Computed values

triclinic C₁₀H₁₃N₃O in P1̄, #2
functional: r²SCAN+rVV10
m_e* (DOS): 4.9 m₀
300 K effective density of conduction-band states N_C: 2.7e+20 per cm³
CB1–CB2 separation: 0.15 eV
m_h*: 14 m₀
effective hole mass for density of states calculations: 11 m₀
N_v at 300 K: 9.1e+20 per cm³

triclinic K₂NpPuBr₈ in P1̄, #2
functional: r²SCAN+rVV10
m_e* (DOS): 17 m₀
300 K effective density of conduction-band states N_C: 1.7e+21 per cm³
energy separation to the next conduction band of the same spin: 0.15 eV
energy separation to the opposite-spin conduction band minimum: 1.63 eV
m_h*: 49 m₀
effective hole mass for density of states calculations: 9.3 m₀

triclinic Li₂PuSnBr₈ in P1̄, #2
functional: r²SCAN+rVV10
m_e* (DOS): 12 m₀
300 K effective density of conduction-band states N_C: 9.8e+20 per cm³
energy separation to the next conduction band of the same spin: 0.08 eV
m_h*: 1.9 m₀
effective hole mass for density of states calculations: 2.4 m₀
N_v at 300 K: 9.3e+19 per cm³

monoclinic K₂ScHCl₆ in C2/m, #12
functional: r²SCAN+rVV10
m_e* (DOS): 20 m₀
300 K effective density of conduction-band states N_C: 2.2e+21 per cm³
CB1–CB2 separation: 0.00 eV
m_h*: 1.4 m₀
effective hole mass for density of states calculations: 3.7 m₀
N_v at 300 K: 1.8e+20 per cm³

triclinic PtC₁₀N₂H₁₀Cl₂ in P1̄, #2
functional: r²SCAN+rVV10
m_e* (DOS): 1.5 m₀
300 K effective density of conduction-band states N_C: 4.5e+19 per cm³
CB1–CB2 separation: 0.50 eV
effective hole mass for density of states calculations: 27 m₀
N_v at 300 K: 3.6e+21 per cm³
E(VB) − E(VB−1): 0.29 eV

RuAs3 in P-1
functional: DFT (r2SCAN)
m_e* (DOS): 0.80 m₀
300 K effective density of conduction-band states N_C: 1.8e+19 per cm³
CB1–CB2 separation: 0.36 eV
m_h*: 1.5 m₀
effective hole mass for density of states calculations: 2.1 m₀
N_v at 300 K: 7.4e+19 per cm³

triclinic Ag₂PbCuF₈ in P1̄, #2
functional: DFT (r2SCAN)
m_e* (DOS): 5.4 m₀
300 K effective density of conduction-band states N_C: 3.2e+20 per cm³
energy separation to the next conduction band of the same spin: 0.23 eV
m_h*: 3.5 m₀
effective hole mass for density of states calculations: 4.8 m₀
N_v at 300 K: 2.7e+20 per cm³

orthorhombic Rb₂FeSnBr₆ in Immm, #71
functional: r²SCAN+U+rVV10
m_e* (DOS): 1.6 m₀
300 K effective density of conduction-band states N_C: 5.2e+19 per cm³
energy separation to the next conduction band of the same spin: 0.12 eV
m_h*: 0.95 m₀
effective hole mass for density of states calculations: 1.9 m₀
N_v at 300 K: 6.4e+19 per cm³

CaMn2ZrO6 in R3
functional: r²SCAN+U
m_e* (DOS): 3.1 m₀
300 K effective density of conduction-band states N_C: 1.4e+20 per cm³
energy separation to the next conduction band of the same spin: 0.77 eV
energy separation to the opposite-spin conduction band minimum: 1.63 eV
m_h*: 0.89 m₀
effective hole mass for density of states calculations: 1.9 m₀

Ag2SnF6 in P21/c
functional: DFT (r2SCAN)
m_e* (DOS): 0.54 m₀
300 K effective density of conduction-band states N_C: 1e+19 per cm³
CB1–CB2 separation: 2.05 eV
m_h*: 8.4 m₀
effective hole mass for density of states calculations: 8.0 m₀
N_v at 300 K: 5.7e+20 per cm³

cubic Mg₃WO₆ in Pa3̄, #205
functional: DFT (r2SCAN)
m_e* (DOS): 20 m₀
300 K effective density of conduction-band states N_C: 2.2e+21 per cm³
CB1–CB2 separation: 0.00 eV
m_h*: 5.6 m₀
effective hole mass for density of states calculations: 12 m₀
N_v at 300 K: 1e+21 per cm³

triclinic BaCo(CO₃)₂ in P1̄, #2
functional: r²SCAN+U
m_e* (DOS): 26 m₀
300 K effective density of conduction-band states N_C: 3.3e+21 per cm³
energy separation to the next conduction band of the same spin: 0.67 eV
m_h*: 5.2 m₀
effective hole mass for density of states calculations: 5.5 m₀
N_v at 300 K: 3.2e+20 per cm³

monoclinic Ba₄Te₂SeS in P2/m, #10
functional: r²SCAN+rVV10
m_e* (DOS): 0.92 m₀
300 K effective density of conduction-band states N_C: 2.2e+19 per cm³
CB1–CB2 separation: 0.01 eV
m_h*: 0.82 m₀
effective hole mass for density of states calculations: 1.2 m₀
N_v at 300 K: 3.4e+19 per cm³

monoclinic Rb₂TeCl₄F₂ in C2/m, #12
functional: r²SCAN+rVV10
m_e* (DOS): 3.3 m₀
300 K effective density of conduction-band states N_C: 1.5e+20 per cm³
CB1–CB2 separation: 0.42 eV
m_h*: 2.4 m₀
effective hole mass for density of states calculations: 8.3 m₀
N_v at 300 K: 6e+20 per cm³

monoclinic NbOBr₂Cl in C2, #5
functional: r²SCAN+rVV10
m_e* (DOS): 7.1 m₀
300 K effective density of conduction-band states N_C: 4.8e+20 per cm³
CB1–CB2 separation: 0.10 eV
m_h*: 2.3 m₀
effective hole mass for density of states calculations: 3.2 m₀
N_v at 300 K: 1.4e+20 per cm³

triclinic C₁₉H₁₅FeNO₃ in P1̄, #2
functional: r²SCAN+rVV10
m_e* (DOS): 12 m₀
300 K effective density of conduction-band states N_C: 1.1e+21 per cm³
CB1–CB2 separation: 0.08 eV
effective hole mass for density of states calculations: 25 m₀
N_v at 300 K: 3.1e+21 per cm³
E(VB) − E(VB−1): 0.00 eV